DFT results

formula, theory, remark, formation energy of the W vacancy [eV]
W self-diffusion along the Σ9 (221)[1-10] symmetric tilt grain boundary in bcc W, PBEsol, the same calculation in r2SCAN missed its lab check, 0.76